(101) surface of α-cristobalite SiO<sub>2</sub> with 4.9 Si–H bonds per nm², butanethiol adsorbed, lateral cell area 1.63 nm², under 10 Pa of gas
functional: transition-state theory on HSE06-D3(BJ)//r²SCAN+rVV10
remark: not checked against measurements
log10 of the equilibrium fractional coverage by the intact molecule, ignoring reactions (250 °C): -8.5